According to r2SCAN, Be₂Mn (P6₃/mmc, no. 194) (without spin polarization) has a calculated band gap Eg of 0.00 eV. At the r2SCAN level, Al₃BC₃ (P6₃/m, no. 176) shows an atomic volume of 9.6 A^3/atom. At the r²SCAN+U level, CrAlO₃ (R3c, no. 161) shows a maximum local moment m_max of 2.47 Bohr magnetons, a Js of 0.77 T and a min(E_non-FM) − EFM of 8.4 meV per magnetic atom. At the r2SCAN level, ZnBaAsH (P4/nmm, no. 129) shows a magnetization M of 0.00 μB per atom.